HSE06 run on MgHfO3 [R3c] finished: highest zone-centre vibration of the computed cell = 767.1 cm⁻¹
r2SCAN run on YIn3O6 [R3] finished: highest zone-centre vibration of the computed cell = 602.5 cm⁻¹, energy of mixing from In2O3 and Y2O3 in the R-3c structure = 13.46 meV/atom
PET-MAD-S 1.6 (machine-learned potential) run on Cd3SSe2 [Cm] finished: highest zone-centre vibration of the computed cell = 267.8 cm⁻¹
r2SCAN run on BeCu2GeTe3Se [P1] finished: highest zone-centre vibration of the computed cell = 450.4 cm⁻¹, energy of mixing from BeCu2GeTe4 and BeCu2GeSe4 in the I-4 structure = 12.67 meV/atom
PET-MAD-S 1.6+D3(BJ) (machine-learned potential) run on YFAt2 [Cm] finished: highest zone-centre vibration of the computed cell = 319.8 cm⁻¹
PBEsol run on Cs2K2ZnBi2 [R-3m] finished: highest zone-centre vibration of the computed cell = 247.3 cm⁻¹
HSE06+D3 run on Ir4S3OCl4 [P3m1] finished: highest zone-centre vibration of the computed cell = 537.1 cm⁻¹
PBEsol run on CdSbS2Br [C2/m] finished: highest zone-centre vibration of the computed cell = 308.9 cm⁻¹
r2SCAN+D3(BJ)-ATM run on H2MgO2 [Cm] finished: highest zone-centre vibration of the computed cell = 3813 cm⁻¹
PBEsol run on ordered Cs0.5Rb0.5KS [P4mm] finished: highest zone-centre vibration of the computed cell = 191.7 cm⁻¹
r2SCAN run on Sr2MnHgO2Se2 [Cm] finished: highest zone-centre vibration of the computed cell = 590.5 cm⁻¹, largest spin moment on one atom = 3.899 μB
PBEsol run on CuSnSb [F-43m] (remark: doubtful) finished: highest zone-centre vibration of the computed cell = 140.9 cm⁻¹
SevenNet-0 (machine-learned potential) run on ordered CaHf0.5Zr0.5GeO5 [P-1] (remark: doubtful: the cells may differ in a second way, such as a distortion that only some of them made, so their differences needn't come from the stated change) finished: highest zone-centre vibration of the computed cell = 817.7 cm⁻¹
PET-OMAD-S (machine-learned potential) run on In2GaAsPSb [P1] finished: highest zone-centre vibration of the computed cell = 334.1 cm⁻¹, energy of mixing from In2GaAs2Sb and In2GaP2Sb in the Cm structure = -3.158 meV/atom
HSE06 run on Cd4STeSe2 [Pc] finished: highest zone-centre vibration of the computed cell = 260.2 cm⁻¹, energy of mixing from Cd4SSe3 and Cd4STe3 in the Pmn21 structure = 5.647 meV/atom
MACE-MPA-0 (machine-learned potential) run on CsRbK2O4 [C2] finished: highest zone-centre vibration of the computed cell = 780.6 cm⁻¹, energy of mixing from CsKO2 and RbKO2 in the C2/c structure = 1.161 meV/atom
PBEsol+U run on CsKMnF2Cl4 [I-4m2] finished: highest zone-centre vibration of the computed cell = 616.4 cm⁻¹, largest spin moment on one atom = 3.153 μB
PBEsol run on MoWO6 [Pma2] finished: highest zone-centre vibration of the computed cell = 1018 cm⁻¹
LDA run on chalcopyrite CuGaS2 [I-42d] finished: highest zone-centre vibration of the computed cell = 372.4 cm⁻¹
PBEsol run on RbAsCl4 [C2] finished: highest zone-centre vibration of the computed cell = 372.3 cm⁻¹
PBEsol run on Na2LaYTe4 [P2/m] finished: highest zone-centre vibration of the computed cell = 176.3 cm⁻¹
PBEsol run on Rb2MnGeS4 [I-42m], on the lattice of Rb2MnSnS4 finished: highest zone-centre vibration of the computed cell = 374.8 cm⁻¹, largest spin moment on one atom = 4.220 μB
LDA run on CuGaC4PN3 [R3m] finished: highest zone-centre vibration of the computed cell = 2268 cm⁻¹
r2SCAN run on Na2In3Br2Cl3 [Cm] finished: highest zone-centre vibration of the computed cell = 206.1 cm⁻¹, energy of mixing from Na2In3Br5 and Na2In3Cl5 in the C2/m structure = 0.845 meV/atom